r2SCAN ΔSCF on r2SCAN+rVV10 geometries run on a-SiO₂ functionalized with OH at 4.1 groups/nm², C atom (in C8H25N4Sn; bonded to 3 H and N; one of 8 alike) of reacted Sn(NMe2)4 (turned into C8H25N4Sn (with H from the slab, on O)), 0.69 nm⁻² coverage (remark: its lab check passed, but had no case like this; one small patch, and a learned potential made the glass; the surface is metastable, as it has a lower form; other products may be lower) finished: C 1s core-level binding energy (CLBE, from the surface's pre-adsorption vacuum level, aligned to one measured peak) = 291.23 eV
r2SCAN ΔSCF on r2SCAN+rVV10 geometries run on hydroxylated α-Al2O3(0001), with 15.3 bridging OH per nm², C atom (in a molecule with no bond to the surface; bonded to 2 O and C) of intact adsorbed acetic acid, coverage 0.73 per nm² (remark: less sure, as electrons probably drifted into a level that the hole pulls down) finished: C 1s core-level binding energy (CLBE, from the surface's pre-adsorption vacuum level, aligned to one measured peak) = 293.65 eV
RPBE ΔSCF on r2SCAN+rVV10 geometries run on clean Mo(110), C atom (in C6H5S; bonded to H and 2 C, and to Mo of the surface; C-C 1.43 to 1.44 Å, C-surface Mo 2.55 Å; one of 2 alike) of reacted PhSH (split into C6H5S (on Mo) and H (on Mo)), 0.89 nm⁻² coverage (remark: its lab check passed, but had no case like this; other products may be lower) finished: C 1s binding energy (referenced to the Fermi level, calibrated to one measured line) = 284.65 eV
HSE06 ΔSCF on r2SCAN+rVV10 geometries run on aminated m-HfO₂(001) with 3.8 bridging NH₂/nm² and 3.8 bridging OH/nm², C atom (bonded to 2 O and C, and to N of the surface) of intact adsorbed acetic acid, 0.95 nm⁻² coverage (remark: its lab check passed, but had no case like this; the surface is metastable, as it has a lower form; at best metastable, as a reacted form is lower; a bond of the surface opens) finished: C 1s core-level binding energy (CLBE, from the surface's pre-adsorption vacuum level, aligned to one measured peak) = 293.72 eV
r2SCAN ΔSCF on r2SCAN+rVV10 geometries run on bare Ru(0001), C atom (bonded to 3 H and Al, and to Ru of the surface; C-Al 2.11 Å, C-surface Ru 2.34 Å) of intact adsorbed AlMe3, coverage 0.99 per nm² (remark: its lab check passed, but had no case like this; at best metastable, as a reacted form is lower) finished: C 1s binding energy (referenced to the Fermi level, calibrated to one measured line) = 283.98 eV